Q: What does r2SCAN+rVV10 give for the Au(111) surface carrying 10.3 adsorbed oxygen atoms per nm², with no termination before adsorption (0.87 nm² cell) (remark: a rebuilt layer, which a real surface needn't reach; from a provisional projection)?
A: The mean ICOHP in the starting surface of the gold–gold back bonds that remain intact, surface Au subsequently bonded to 1 added O is -0.67 eV and the ⟨ICOHP⟩ of intact Au–Au backbonds, after modification, surface Au with 1 added O is -0.64 eV.